Calculated properties

crystal & symmetry & case & functional & remark & result \\
\hline
Rh(PF3) adsorbed on Rh(211) & - & - & rev-vdW-DF2 & some starts fell apart, so it may be short-lived & nearest-neighbor distance from adsorbate Rh to surface Rh 2.58 Å; d(Rh–P) in the adsorbate 2.15 Å; d(F–P) in the adsorbate 1.58 Å \\
amorphous In-Ga-Zn oxide (In:Ga:Zn = 1:3:2) & - & Ga atom (bonded to 5 O at 1.83 to 2.06 Å), defect-free, quenched sample 5 & r²SCAN & such values missed their lab check; a learned potential made the glass; the sign means little, as η is near 1 & gallium-71 quadrupolar coupling C_Q 9.0 MHz; η (EFG) 0.97 \\
amorphous In-Ga-Zn oxide (In:Ga:Zn = 2:1:3) & - & Zn atom (bonded to 4 O; 3.49 Å from the defect) at interstitial H (charge +1; as a hydroxyl; nearest metals In at 2.3 Å, Zn at 2.5 Å, In at 2.6 Å, Zn at 3.0 Å and In at 3.1 Å) & r²SCAN & such values missed their lab check; a learned potential made the glass & zinc-67 quadrupolar coupling C_Q 34.1 MHz; η (EFG) 0.80 \\
wurtzite GaN & P6_3mc, No. 186 & Ni_i, charge +2, spin 1, about C3v symmetry, nucleus: Ga with 4 N at 1.93 to 2.01 Å, 4.07 Å from the atom with the most spin, mean of 3 alike & HSE & the isotropic part lacks core polarization & ⁶⁹Ga A-tensor eigenvalue of least magnitude 26.4 MHz; gallium-69 hyperfine parameter along the principal axis of second-strongest coupling 26.4 MHz; gallium-69 hyperfine parameter along the principal axis of strongest coupling 38.4 MHz \\